With r²SCAN, we obtain for LaBiO2Se [I41/amd] an enthalpy of formation of -2.2 eV per atom. With r²SCAN, we obtain for a neutral yttrium monovacancy in Y₇Co₆Al₅ [C2/m] (Y-rich growth conditions) a defect formation enthalpy ΔHf of 2.5 eV. With r2SCAN+rVV10, we obtain for LiCo₃Ga₄ [Im-3m] (remark: the magnetic order is undecided) a maximum local magnetic moment of 0.91 μB, a magnetization of 0.00 T, a magnitude of the spin polarisation of the Fermi-level density of states of 0.00 % and a lowest energy among non-FM spin configurations, referenced to FM of -4 meV per magnetic atom. Calculations on MnNi₅ [Cmmm] with r²SCAN yield an elastic shear modulus of 100 GPa and an elastic modulus (E) of 257 GPa. With HSE, we obtain for MgBeTe₂ [I-42d] a computed direct gap Eg^dir of 2.86 eV, a crystallographic density Dx of 4.35 g cm⁻³ and a ΔE vs. competing phases of 39 meV per atom. With r²SCAN, we obtain for HfTi₂C₂Sb₂ [R-3m] a crystallographic density Dx of 7.34 g cm⁻³, a ΔE vs. competing phases of -8 meV per atom, a cohesive energy of 5.93 eV per atom and a total density of states (TDOS) at EF of 0.20 per eV per atom. Calculations on Sr₂Nb₅O₉ [P4/mmm] with r²SCAN yield a magnetic moment of 0.0 μB per atom. With r²SCAN, we obtain for ZrNi4Ag [F-43m] a V/N of 13 Å^3/atom. With r²SCAN, we obtain for Li₁₃ScHf₅N₁₂ [P31m] a crystallographic density Dx of 6.65 g cm⁻³, a ΔE vs. competing phases of 28 meV per atom and a cohesive energy of 4.94 eV per atom. Calculations on V₂W₃O₁₂ [Cmm2] with r²SCAN (remark: the magnetic order is undecided) yield a magnetic moment of 0.0 μB per atom. Calculations on dilute-limit Cu incorporation in Mn₅Co₃B₃₂ [P2/m] with r²SCAN yield a solution energy of Cu of 1.57 eV, a dissolution energy of copper at saturation of 1.57 eV and a Cu impurity relaxation volume Ω_rel of 5.2 Å³. With r2SCAN, against HSE06's band edges, we obtain for carbon at the nitrogen position in PaON [Pnma] an acceptor-related photoluminescence band maximum ħω_max of 1.72 eV and a classical carrier capture barrier ΔEb of 1.85 eV.